| formula | system | theory | result | measured |
|---|---|---|---|---|
| alpha-rhombohedral elemental boron | -3% (0001) biaxial strain | r2SCAN+rVV10 | direction-averaged hole mass m$_{h}$ (harmonic mean) 0.239 m0; energy difference ΔE with respect to the unstrained lattice 25.71 meV/atom; mean in-plane normal stress in the tension-positive convention -20.05 GPa | unstrained B (β-rhombohedral, R-3m): hole mass = 1.8 m_e |
| NaCl-type strontium monoselenide | +0.75% uniaxial strain parallel to [001] | optB86b-vdW | direction-averaged hole mass m$_{h}$ (harmonic mean) 0.421 m0; energy difference ΔE with respect to the unstrained lattice 0.506 meV/atom; uniaxial stress σ (positive in tension) 0.753 GPa | - |